First-principles data

Crystal	Symmetry	System	Functional	Formation energy from the elements [eV/atom]
Cs$_{2}$Sc$_{2}$Sb$_{2}$S	I4/mmm, No. 139	-	r2SCAN+rVV10	-1.26
GdSc$_{0.625}$Ga$_{0.375}$O$_{3}$	Pnma, No. 62	randomly mixed alloy	r2SCAN	-3.47
ScPd$_{2}$Sn$_{0.25}$Al$_{0.75}$	Fm-3m, No. 225	randomly mixed alloy	r2SCAN	-0.95
Ti$_{0.381}$Sn$_{0.619}$O$_{2}$	P4$_{2}$/mnm, No. 136	randomly mixed alloy	r2SCAN	-2.39